Relaxed structures from a DFT study of N on O's site near the interface of SiO2 on Si(001)

They can include metastable forms and reference structures, such as a clean host or a free molecule. Learned potentials proposed many of the starting structures, and made any amorphous part.

A periodic cell (H6NO85Si166, charge +1), relaxed in r2SCAN:
258
Lattice="12.1738 0 0 0 12.1738 0 -0.3008 0.1299 29.8115" pbc="T T T"
O 5.97 6.103 0.059
Si 9.842 11.419 0.146
O 3.804 1.443 0.196
Si 7.029 10.668 0.241
O 10.833 10.226 0.341
Si 2.47 8.952 0.373
Si 2.273 0.942 0.562
Si 4.485 5.579 0.602
Si 7.462 6.641 0.611
Si 11.736 7.681 0.562
Si 5.274 2.011 0.664
Si 11.91 3.912 0.656
Si 9.543 3.289 0.797
O 10.235 0.407 1.097
Si 7.27 8.715 1.719
Si 2.387 10.994 1.656
Si 6.196 0.139 1.764
Si 3.542 7.373 1.788
Si 1.137 2.488 1.931
Si 12.118 5.877 1.912
Si 11.076 9.47 1.899
Si 8.425 4.986 1.963
Si 4.831 3.796 2.063
Si 9.759 1.536 2.271
Si 5.395 8.104 3.127
Si 4.267 11.591 3.071
Si 1.784 6.669 3.216
Si 9.089 9.207 3.178
Si 0.62 10.456 3.18
Si 7.862 0.718 3.337
Si 2.94 3.192 3.299
Si 10.268 5.583 3.32
Si 6.675 4.328 3.369
Si 11.659 1.891 3.499
Si 3.604 1.255 4.504
Si 1.181 8.57 4.534
Si 6.053 6.259 4.563
Si 9.686 7.423 4.641
Si 4.818 9.849 4.575
Si 8.493 11.013 4.607
Si 7.25 2.511 4.722
Si 10.918 3.77 4.71
Si 2.395 4.97 4.702
Si -0.004 12.159 4.707
Si 2.997 9.191 5.94
Si 1.842 0.643 5.984
Si 5.382 1.871 5.975
Si 9.095 3.11 6.047
Si 4.257 5.596 5.981
Si 7.854 6.805 5.99
Si 11.543 8.015 5.968
Si 6.651 10.411 5.967
Si 10.298 11.599 6.016
Si 0.568 4.371 6.052
Si 6.031 0.059 7.344
Si 1.192 2.493 7.341
Si 4.826 3.729 7.328
Si 9.705 1.27 7.373
Si 8.464 4.96 7.363
Si -0.045 6.196 7.377
Si 3.621 7.395 7.355
Si 7.253 8.604 7.375
Si 10.911 9.793 7.387
Si 2.406 10.998 7.353
Si 7.86 0.675 8.713
Si 11.538 1.889 8.717
Si 3.008 3.122 8.706
Si 6.64 4.321 8.723
Si 10.3 5.558 8.725
Si 1.794 6.775 8.725
Si 5.438 7.979 8.748
Si 0.571 10.424 8.729
Si 4.218 11.606 8.724
Si 9.081 9.181 8.754
Si -0.04 0.082 10.096
Si 3.604 1.283 10.069
Si 7.267 2.501 10.089
Si 10.932 3.723 10.083
Si 2.407 4.935 10.088
Si 6.024 6.129 10.118
Si 9.669 7.337 10.12
Si 1.162 8.586 10.083
Si 4.823 9.8 10.105
Si 8.468 11.033 10.087
Si 5.428 1.881 11.435
Si 11.514 7.953 11.447
Si 2.986 9.165 11.442
Si 10.293 11.655 11.446
Si 1.783 0.688 11.463
Si 9.098 3.129 11.451
Si 0.602 4.305 11.456
Si 4.203 5.526 11.508
Si 7.851 6.706 11.502
Si 6.644 10.431 11.456
Si 6.027 0.085 12.829
Si 9.707 1.324 12.82
Si 4.835 3.667 12.848
Si -0.002 6.126 12.805
Si 7.217 8.577 12.78
Si 10.861 9.793 12.763
Si 2.363 10.989 12.766
Si 1.217 2.506 12.88
Si 8.483 4.884 12.913
Si 3.562 7.367 12.86
Si 9.016 9.224 14.117
Si 0.529 10.341 14.094
Si 4.167 11.583 14.135
Si 7.859 0.775 14.176
Si 11.528 1.92 14.21
Si 10.392 5.527 14.192
Si 5.411 7.998 14.169
Si 3.073 3.034 14.29
Si 6.616 4.243 14.279
Si 1.762 6.705 14.264
Si 9.736 7.42 15.431
Si -0.078 12.168 15.426
Si 6.017 6.177 15.495
Si 4.798 9.804 15.548
Si 8.391 11.084 15.45
Si 3.605 1.125 15.642
Si 2.518 4.895 15.632
Si 1.069 8.555 15.571
Si 10.968 3.725 15.65
Si 7.18 2.42 15.775
Si 7.976 6.607 16.676
Si 10.308 11.439 16.736
Si 1.788 0.123 16.831
Si 2.855 9.369 16.822
Si 6.456 10.945 16.793
Si 8.941 3.576 16.911
Si 11.261 8.453 16.902
Si 5.545 1.072 17.027
Si 0.713 4.303 16.999
Si 4.338 5.59 17.011
O 8.373 5.096 17.176
O 10.768 9.958 17.271
O 2.35 10.839 17.327
H 4.828 4.368 17.72
O 0.416 5.757 17.669
H 10.069 0.15 17.908
O 7.86 7.645 17.931
O 1.264 0.754 18.241
O 3.092 8.441 18.164
O 6.889 10.171 18.189
O 1.051 3.335 18.281
O 9.318 3.096 18.434
O 11.307 7.806 18.403
Si 4.154 7.303 18.657
Si 7.032 8.69 18.839
Si 11.742 6.343 18.912
O 5.544 8.08 18.999
Si 1.559 2.057 19.138
O 10.457 5.416 19.18
Si 4.609 1.322 19.251
O 3.176 2.135 19.362
Si 9.688 4.085 19.674
O 4.349 11.973 19.817
O 3.7 6.652 20.084
O 5.665 2.067 20.236
O 0.51 6.448 20.207
O 7.84 8.844 20.229
O 8.346 4.554 20.417
O 0.717 1.902 20.526
H 2.112 10.984 20.527
O 10.672 3.28 20.638
O 6.024 5.675 20.803
Si 3.442 11.341 21.024
O 8.016 1.449 21.308
Si 11.499 2.105 21.343
Si 4.633 6.295 21.368
O 8.679 11.114 21.361
O 10.56 0.776 21.451
Si 7.235 4.893 21.517
H 2.172 8.473 21.466
Si 6.535 2.01 21.601
Si 8.069 9.644 21.614
Si 0.553 6.931 21.741
O 4.11 10.002 21.65
Si 9.059 0.388 21.943
O 11.356 7.747 22.024
O 1.863 7.81 22.088
O 3.312 0.273 22.2
O 6.674 3.517 22.174
O 5.006 7.623 22.203
O 3.923 5.173 22.292
O 6.635 9.754 22.337
O 9.102 8.906 22.599
Si 5.15 9.18 22.573
O 5.803 1.061 22.701
O 0.592 5.622 22.691
O 7.816 5.834 22.706
O 11.776 2.572 22.875
Si 4.261 1.095 23.211
O 3.78 2.628 23.15
Si 10.388 8.188 23.228
O 9.877 4.379 23.275
O 8.877 0.449 23.579
Si 3.778 4.179 23.556
Si 8.951 5.582 23.827
Si 10.936 3.391 23.994
O 9.848 6.903 24.066
Si 0.967 5.248 24.212
O 4.878 9.37 24.171
O 2.357 4.454 24.267
O 11.234 9.119 24.266
O 11.167 0.116 24.627
O 4.164 0.414 24.683
O 4.948 4.434 24.662
O -0.181 4.28 24.843
Si 9.745 0.833 24.893
O 10.058 2.42 24.962
O 1.616 11.929 25.004
O 1.075 6.613 25.056
O 4.746 6.975 25.085
O 8.297 5.134 25.224
Si 5.363 8.431 25.399
O 7 8.419 25.535
Si 0.164 12.072 25.699
Si 4.875 5.552 25.828
Si 3.025 12.227 25.765
Si 11.118 9.323 25.873
O 9.515 9.426 26.119
O 9.134 0.341 26.349
O 11.896 10.662 26.415
Si 1.046 7.323 26.499
O 2.178 8.483 26.523
Si 7.972 9.231 26.547
O 0.26 1.248 26.637
Si 7.708 5.104 26.707
O 3.602 5.216 26.746
O 6.201 5.683 26.741
O 11.777 8.06 26.665
O 7.283 10.708 26.674
O 3.289 10.951 26.713
O 2.858 1.337 26.751
O 4.767 8.888 26.84
O 7.527 3.585 27.201
Si 3.286 9.423 27.226
Si 7.937 12.013 27.348
Si 1.521 1.885 27.486
O 6.99 1.104 27.616
O 1.718 3.504 27.641
O 1.323 6.163 27.62
O 8.71 5.939 27.679
Si 2.432 4.973 27.816
O 8.054 8.492 27.984
Si 7.204 2.536 28.362
Si 8.7 7.191 28.731
O 3.04 9.363 28.826
O 1.237 1.179 28.922
H 5.74 10.526 28.986
N 8.197 11.434 29.032
H -0.148 4.276 29.065
O 5.832 2.753 29.203
O 3.145 5.145 29.266
O 10.222 7.517 29.275
O 8.497 2.602 29.352
O 0.674 8.469 29.757

A periodic cell (H6NO85Si166, charge +3), relaxed in r2SCAN:
258
Lattice="12.1738 0 0 0 12.1738 0 -0.3008 0.1299 29.8115" pbc="T T T"
O 0.962 8.322 0.029
Si 9.521 11.252 0.032
O 5.979 6.057 0.114
O 3.814 1.396 0.263
Si 2.461 8.956 0.361
Si 2.259 0.948 0.512
O 10.426 9.95 0.488
Si 4.486 5.547 0.6
Si 7.479 6.606 0.647
Si 11.719 7.661 0.594
Si 7.205 10.58 0.572
Si 5.311 1.932 0.669
Si 11.881 3.909 0.691
Si 9.538 3.206 0.853
O 10.05 0.098 1.213
Si 2.329 10.992 1.706
Si 3.532 7.346 1.828
Si 6.151 0.064 1.889
Si 7.212 8.6 1.898
Si 1.098 2.468 1.965
Si 8.427 4.923 2.01
Si 12.101 5.854 2.014
Si 10.895 9.414 1.963
Si 4.827 3.741 2.078
Si 9.704 1.33 2.213
Si 4.203 11.563 3.125
Si 1.776 6.641 3.246
Si 5.346 8.007 3.223
Si 0.525 10.396 3.161
Si 2.932 3.133 3.304
Si 9.02 9.064 3.336
Si 7.813 0.684 3.416
Si 6.658 4.279 3.402
Si 10.236 5.534 3.384
Si 11.584 1.808 3.472
Si 3.565 1.212 4.571
Si 6 6.172 4.643
Si 1.141 8.545 4.566
Si 4.764 9.802 4.621
Si 10.882 3.683 4.728
Si 2.364 4.907 4.729
Si 8.448 10.957 4.667
Si -0.047 12.106 4.723
Si 7.217 2.468 4.787
Si 9.65 7.327 4.77
Si 1.784 0.602 6.015
Si 5.345 1.836 6.024
Si 4.21 5.522 6.034
Si 11.521 7.964 6.021
Si 2.945 9.156 5.978
Si 6.597 10.367 6.008
Si 10.259 11.554 6.045
Si 9.064 3.07 6.088
Si 0.531 4.313 6.063
Si 7.802 6.727 6.067
Si 9.672 1.225 7.409
Si 1.148 2.448 7.377
Si 4.783 3.671 7.391
Si 8.432 4.898 7.427
Si -0.067 6.141 7.408
Si 3.578 7.349 7.38
Si 7.205 8.558 7.412
Si 10.879 9.753 7.421
Si 2.365 10.964 7.39
Si 5.992 12.194 7.385
Si 7.822 0.636 8.742
Si 11.497 1.859 8.749
Si 2.967 3.075 8.746
Si 6.608 4.271 8.767
Si 10.278 5.52 8.758
Si 1.764 6.729 8.756
Si 5.391 7.936 8.777
Si 9.037 9.146 8.777
Si 0.524 10.395 8.761
Si 4.171 11.576 8.756
Si -0.076 0.053 10.124
Si 3.565 1.244 10.107
Si 7.236 2.457 10.125
Si 10.905 3.693 10.117
Si 2.38 4.897 10.115
Si 5.994 6.092 10.138
Si 9.637 7.306 10.134
Si 1.129 8.55 10.094
Si 4.784 9.766 10.122
Si 8.431 10.997 10.109
Si 1.742 0.665 11.492
Si 5.397 1.847 11.459
Si 9.072 3.103 11.474
Si 0.581 4.278 11.486
Si 4.183 5.493 11.533
Si 7.821 6.682 11.525
Si 11.475 7.929 11.466
Si 2.938 9.142 11.461
Si 6.6 10.4 11.477
Si 10.248 11.636 11.464
Si 9.68 1.301 12.838
Si -0.02 6.11 12.809
Si 7.183 8.551 12.793
Si 10.828 9.773 12.762
Si 2.328 10.966 12.783
Si 5.993 12.227 12.845
Si 1.195 2.485 12.907
Si 4.814 3.638 12.865
Si 8.453 4.864 12.921
Si 3.54 7.345 12.853
Si 8.986 9.21 14.143
Si 0.478 10.337 14.114
Si 7.826 0.752 14.177
Si 11.5 1.912 14.225
Si 10.37 5.51 14.212
Si 5.373 7.985 14.201
Si 4.128 11.559 14.155
Si 3.061 3.014 14.314
Si 6.597 4.223 14.305
Si 1.744 6.693 14.28
Si 9.734 7.411 15.426
Si -0.112 12.166 15.441
Si 5.978 6.159 15.498
Si 8.358 11.071 15.454
Si 2.532 4.898 15.624
Si 1.043 8.548 15.553
Si 4.766 9.793 15.568
Si 3.595 1.104 15.656
Si 10.944 3.719 15.654
Si 7.155 2.389 15.774
Si 7.957 6.602 16.695
Si 1.765 0.117 16.842
Si 6.435 10.944 16.825
Si 10.264 11.461 16.76
Si 8.907 3.555 16.924
Si 11.242 8.477 16.941
Si 2.817 9.357 16.867
Si 5.54 1.06 17.044
Si 0.696 4.349 16.97
O 8.306 5.072 17.12
Si 4.329 5.575 17.067
O 10.731 9.974 17.265
O 2.299 10.823 17.34
O 0.411 5.819 17.6
H 4.821 4.331 17.73
H 10.013 0.166 17.929
O 7.856 7.645 17.924
O 1.239 0.792 18.215
O 1.038 3.374 18.218
O 3.06 8.411 18.179
O 6.903 10.171 18.196
O 9.255 3.112 18.448
O 11.347 7.856 18.429
Si 4.149 7.308 18.704
Si 11.727 6.35 18.875
Si 7.039 8.69 18.858
O 10.387 5.471 18.966
O 5.541 8.096 18.952
Si 1.578 2.111 19.082
Si 4.596 1.357 19.245
O 3.192 2.205 19.219
Si 9.69 4.165 19.627
O 4.315 12.019 19.788
O 5.599 2.166 20.21
O 0.447 6.333 20.189
O 3.723 6.725 20.164
O 7.846 8.811 20.233
O 8.405 4.667 20.424
O 0.799 1.998 20.482
O 10.799 3.455 20.513
H 2.14 10.989 20.585
O 6.064 5.713 20.799
O 7.98 1.462 20.999
O 10.584 0.894 21.061
O 8.734 11.148 21.096
Si 3.463 11.385 21.059
Si 11.534 2.204 21.204
H 2.433 7.965 21.159
Si 4.718 6.359 21.428
Si 6.561 2.031 21.514
Si 7.276 4.932 21.534
Si 9.109 0.459 21.597
Si 8.144 9.716 21.557
Si 0.55 6.935 21.694
O 4.227 10.105 21.68
O 1.723 8.036 21.803
O 6.763 3.515 22.125
O 11.322 7.637 22.055
O 3.35 0.372 22.178
O 5.092 7.715 22.202
O 6.739 9.845 22.328
O 4.001 5.259 22.355
O 9.221 9.052 22.532
O 5.867 1.071 22.627
O 0.785 5.652 22.647
Si 5.255 9.275 22.604
O 11.747 2.618 22.745
O 7.782 5.86 22.757
O 9.024 0.603 23.195
Si 4.339 1.143 23.198
O 3.911 2.694 23.155
O 9.966 4.57 23.197
Si 10.409 8.237 23.237
Si 3.873 4.23 23.602
Si 10.975 3.498 23.871
Si 8.959 5.657 23.855
O 9.748 7.037 24.109
Si 1.066 5.282 24.188
O 11.32 9.134 24.236
O 4.99 9.435 24.199
O 2.451 4.483 24.313
O 11.201 0.215 24.514
Si 9.761 0.95 24.586
O 4.215 0.452 24.662
O -0.103 4.304 24.746
O 5.04 4.505 24.698
O 10.063 2.53 24.775
O 1.645 12.036 24.941
O 1.122 6.645 25.04
O 4.808 7.053 25.14
O 8.371 5.117 25.251
Si 5.442 8.508 25.456
O 7.062 8.47 25.62
Si 0.17 12.16 25.613
Si 3.045 0.114 25.727
O 8.835 0.481 25.781
Si 11.175 9.381 25.842
Si 4.946 5.622 25.865
O 9.579 9.418 26.068
O -0.222 10.735 26.312
Si 1.093 7.372 26.475
O 2.243 8.511 26.499
O 0.278 1.327 26.572
Si 8.07 9.283 26.613
O 2.887 1.401 26.719
Si 7.742 5.053 26.723
O 11.844 8.13 26.66
O 3.261 11.012 26.698
O 3.671 5.267 26.782
O 6.274 5.726 26.773
O 7.413 10.735 26.819
O 4.802 8.984 26.876
O 7.468 3.531 27.166
Si 3.304 9.49 27.211
Si 8.258 12.096 27.181
Si 1.532 1.941 27.421
O 1.727 3.559 27.615
O 1.368 6.218 27.612
O 7.145 1.001 27.725
Si 2.457 5.013 27.793
O 8.736 5.834 27.756
O 8.19 8.458 28.015
Si 7.25 2.467 28.346
N 9.421 11.815 28.308
Si 8.739 7.13 28.743
O 2.999 9.406 28.824
O 1.268 1.243 28.881
H -0.133 4.278 29.116
O 5.871 2.65 29.228
H 6.061 10.477 29.184
O 8.513 2.724 29.341
O 3.136 5.148 29.281
O 10.272 7.359 29.323

A periodic cell (H6NO85Si166, net moment 1 μB), relaxed in r2SCAN:
258
Lattice="12.1738 0 0 0 12.1738 0 -0.3008 0.1299 29.8115" pbc="T T T"
O 5.983 6.099 0.075
O 3.814 1.437 0.217
Si 7.154 10.696 0.23
O 10.845 10.228 0.299
Si 2.468 8.952 0.378
Si 2.28 0.938 0.571
Si 4.496 5.578 0.613
Si 7.478 6.636 0.632
Si 11.72 7.716 0.572
Si 5.292 1.99 0.683
Si 11.904 3.911 0.669
Si 9.55 3.231 0.813
O 10.128 0.208 1.256
Si 7.287 8.729 1.717
Si 2.383 10.992 1.667
Si 6.228 0.12 1.773
Si 3.547 7.375 1.794
Si 11.029 9.545 1.824
Si 1.132 2.483 1.936
Si 12.106 5.892 1.909
Si 8.437 4.957 1.966
Si 4.837 3.788 2.068
Si 9.747 1.448 2.265
Si 5.411 8.111 3.117
Si 4.28 11.591 3.062
Si 1.778 6.672 3.212
Si 9.097 9.216 3.173
Si 0.589 10.456 3.159
Si 2.939 3.189 3.299
Si 10.266 5.585 3.325
Si 7.84 0.736 3.374
Si 6.676 4.331 3.377
Si 11.637 1.887 3.493
Si 3.604 1.25 4.502
Si 1.17 8.58 4.521
Si 6.052 6.266 4.56
Si 9.681 7.434 4.634
Si 4.817 9.849 4.572
Si 8.484 11.014 4.608
Si 7.236 2.523 4.746
Si 10.914 3.768 4.707
Si 2.391 4.972 4.698
Si -0.006 12.16 4.699
Si 2.989 9.194 5.928
Si 1.838 0.644 5.979
Si 5.369 1.877 5.986
Si 0.564 4.371 6.049
Si 4.254 5.599 5.977
Si 7.855 6.809 5.988
Si 11.539 8.015 5.963
Si 6.647 10.412 5.969
Si 10.294 11.601 6.01
Si 9.092 3.117 6.053
Si 6.025 0.06 7.345
Si 1.189 2.494 7.337
Si 4.815 3.735 7.333
Si 3.614 7.4 7.349
Si 2.403 10.999 7.348
Si 9.702 1.271 7.37
Si 8.461 4.966 7.365
Si -0.047 6.199 7.373
Si 7.247 8.605 7.375
Si 10.909 9.795 7.382
Si 7.856 0.677 8.711
Si 11.534 1.891 8.714
Si 2.999 3.126 8.709
Si 6.635 4.324 8.722
Si 10.298 5.563 8.724
Si 1.79 6.778 8.722
Si 5.432 7.979 8.745
Si 0.567 10.426 8.725
Si 4.212 11.608 8.723
Si 9.078 9.184 8.75
Si -0.043 0.085 10.093
Si 3.599 1.285 10.068
Si 7.262 2.503 10.087
Si 10.929 3.726 10.081
Si 2.401 4.939 10.089
Si 6.019 6.131 10.117
Si 9.667 7.341 10.119
Si 1.159 8.589 10.08
Si 4.818 9.801 10.103
Si 8.465 11.035 10.085
Si 5.424 1.882 11.433
Si 9.094 3.132 11.448
Si 11.511 7.957 11.446
Si 2.982 9.167 11.441
Si 10.29 11.658 11.444
Si 1.779 0.69 11.462
Si 0.596 4.309 11.456
Si 4.198 5.527 11.508
Si 7.848 6.709 11.499
Si 6.64 10.432 11.454
Si 6.023 0.086 12.827
Si 9.703 1.326 12.818
Si 4.831 3.668 12.847
Si -0.006 6.129 12.805
Si 7.214 8.579 12.779
Si 10.859 9.796 12.762
Si 2.359 10.991 12.765
Si 1.212 2.509 12.88
Si 8.479 4.887 12.911
Si 3.558 7.369 12.859
Si 9.013 9.226 14.116
Si 0.526 10.343 14.094
Si 4.164 11.584 14.134
Si 7.856 0.776 14.175
Si 11.524 1.923 14.21
Si 10.388 5.53 14.191
Si 5.407 8 14.168
Si 3.069 3.036 14.289
Si 6.612 4.245 14.277
Si 1.758 6.708 14.262
Si 9.734 7.423 15.431
Si 8.388 11.085 15.45
Si -0.08 12.171 15.426
Si 6.013 6.179 15.492
Si 4.795 9.806 15.549
Si 3.602 1.126 15.642
Si 2.514 4.897 15.631
Si 1.067 8.557 15.571
Si 10.963 3.728 15.651
Si 7.178 2.422 15.773
Si 7.971 6.609 16.673
Si 10.305 11.441 16.735
Si 1.785 0.124 16.831
Si 2.853 9.371 16.823
Si 6.453 10.947 16.793
Si 8.936 3.578 16.911
Si 11.259 8.455 16.902
Si 5.543 1.073 17.025
Si 0.71 4.306 16.998
Si 4.335 5.593 17.009
O 8.367 5.099 17.176
O 10.764 9.96 17.273
O 2.346 10.841 17.33
H 4.824 4.37 17.719
O 0.415 5.758 17.674
H 10.065 0.15 17.908
O 7.855 7.647 17.928
O 1.262 0.755 18.242
O 3.091 8.444 18.167
O 6.886 10.172 18.19
O 1.05 3.336 18.277
O 9.31 3.101 18.435
O 11.308 7.81 18.404
Si 4.152 7.303 18.657
Si 7.03 8.691 18.839
Si 11.739 6.346 18.915
O 5.542 8.082 19.001
Si 1.558 2.059 19.137
Si 4.608 1.322 19.248
O 10.449 5.422 19.174
O 3.175 2.137 19.358
Si 9.684 4.09 19.674
O 4.346 11.974 19.812
O 3.7 6.649 20.083
O 5.664 2.067 20.232
O 0.502 6.445 20.212
O 7.843 8.841 20.227
O 8.346 4.56 20.421
O 0.719 1.909 20.525
H 2.111 10.988 20.527
O 10.677 3.288 20.631
O 6.021 5.673 20.808
Si 3.44 11.346 21.025
O 8.014 1.441 21.294
Si 11.497 2.11 21.34
O 8.688 11.111 21.349
O 10.56 0.78 21.43
Si 4.631 6.297 21.372
Si 7.234 4.891 21.525
H 2.16 8.48 21.477
Si 6.535 2.004 21.597
Si 8.072 9.645 21.612
Si 0.545 6.927 21.748
O 4.107 10.008 21.654
Si 9.063 0.387 21.934
O 11.349 7.745 22.028
O 1.859 7.805 22.089
O 3.308 0.285 22.192
O 6.677 3.51 22.171
O 5.005 7.63 22.195
O 3.918 5.178 22.295
O 6.633 9.762 22.323
O 9.099 8.904 22.598
Si 5.151 9.186 22.575
O 5.801 1.054 22.693
O 0.588 5.619 22.695
O 7.808 5.83 22.716
O 11.769 2.575 22.871
O 3.791 2.632 23.147
Si 4.261 1.096 23.211
Si 10.383 8.188 23.237
O 9.874 4.381 23.274
O 8.884 0.448 23.563
Si 3.777 4.182 23.561
Si 8.945 5.579 23.839
Si 10.926 3.386 23.997
O 9.842 6.901 24.067
Si 0.963 5.243 24.219
O 4.883 9.373 24.17
O 2.351 4.444 24.263
O 11.232 9.117 24.267
O 11.167 0.126 24.628
O 4.161 0.409 24.676
O 4.948 4.441 24.661
O -0.187 4.274 24.842
Si 9.733 0.824 24.898
O 10.044 2.417 24.953
O 1.613 11.937 25.001
O 1.077 6.607 25.06
O 4.75 6.981 25.078
O 8.296 5.128 25.234
Si 5.37 8.435 25.403
O 7.004 8.421 25.53
Si 0.161 12.079 25.703
Si 4.878 5.561 25.83
Si 3.023 12.227 25.765
Si 11.117 9.324 25.879
O 9.516 9.415 26.117
O 9.112 0.327 26.325
O 11.906 10.66 26.404
Si 1.05 7.322 26.505
O 2.184 8.479 26.52
O 0.271 1.258 26.634
Si 7.972 9.233 26.557
O 2.866 1.341 26.745
Si 7.705 5.096 26.721
O 3.601 5.224 26.739
O 6.203 5.693 26.739
O 11.781 8.059 26.662
O 7.284 10.702 26.675
O 3.285 10.947 26.705
O 4.767 8.888 26.839
O 7.5 3.578 27.199
Si 3.287 9.422 27.231
Si 7.955 11.992 27.39
Si 1.53 1.887 27.489
O 6.994 1.095 27.602
O 1.73 3.507 27.639
O 1.327 6.162 27.622
O 8.711 5.919 27.692
Si 2.44 4.975 27.822
O 8.049 8.464 27.976
Si 7.206 2.514 28.36
Si 8.707 7.18 28.74
O 3.036 9.363 28.827
O 1.26 1.179 28.922
N 8.25 11.439 29.039
H -0.152 4.269 29.077
H 5.784 10.549 29.05
O 5.842 2.735 29.216
O 8.507 2.605 29.335
O 3.162 5.15 29.265
O 10.232 7.498 29.266
Si 9.824 11.738 29.651
O 0.684 8.453 29.763
